Computed values

Formula, Symmetry, Case, Theory, Remark, a_iso(⁷³Ge) [MHz], ⁷³Ge axial hyperfine parameter b (defined by A∥ = a + 2b) [MHz]
zinc-blende SiGe, F-43m, "complex formed by an interstitial hydrogen atom and an interstitial oxygen atom (H(i)–O(i)), an ordered alloy, charge 0, spin 1/2, about Cs symmetry, nucleus: Ge with 4 Si at 2.40 Å, 3.85 Å from the atom with the most spin", HSE06, this charge is never the stable one; the isotropic part lacks core polarization, -21.4, -2.54
diamond-cubic Ge, Fd-3m, "divacancy (V(Ge)–V(Ge)), at the measured lattice, charge -2, spin 1, about C2h symmetry, nucleus: Ge with 4 Ge at 2.45 to 2.49 Å, 2.49 Å from the atom with the most spin, mean of 4 alike", DD-PBE0 on HSE06 geometries, the ground state is unsure; probably depends on the cell's size; the isotropic part lacks core polarization, -3.96, -0.48
rutile GeO2, P4_2/mnm, "nitrogen at the oxygen position (N(O)), charge +2, spin 1/2, about C1 symmetry, nucleus: Ge with 6 O at 1.81 to 1.98 Å, 2.72 Å from the atom with the most spin", PBEsol on HSE06 geometries, this charge is never the stable one; the isotropic part lacks core polarization, -15.9, -1.03